Calculated properties

[DFT-r2SCAN] cubic PdPt₃ (Pm3̄m, #221): volume = 15.2 Å³/atom
[DFT (LDA)] hexagonal SnSSe (P6₃mc, #186), 2D slab, 4 ML (remark: doubtful): ionization energy = 6.49 eV
[DFT-PBEsol] TaRu3 (Pm-3m), V substituting for Ta, 1 in 8: density of states within about 0.4 eV of the Fermi level = 1.077 states/eV per atom
[DFT-PBE] cubic MoW₃O₁₂ (Im3̄m, #229): energy of formation = -2.06 eV/atom
[DFT-PBE] Mn3Ge (P63/mmc) (remark: doubtful): density of states within about 0.2 eV of the Fermi level = 0.907 states/eV per atom, spin polarisation near the Fermi level = 20.11 %
[HSE06@PBE] β-NaFeO2-type zinc germanium nitride(100) slab, thickness t = 5.4 Å: electron affinity = 3.78 eV
[RPBE] Ba2ScTaO6 (Amm2) (remark: doubtful: it includes the strain energy of another functional's geometry): energy of formation = -2.93 eV/atom
[DFT-PBE] rhombohedral NaLiNb₂O₆ (R3, #146): calculated widest gap near the Fermi level = 3.268 eV, calculated gap between filled and empty levels = 3.268 eV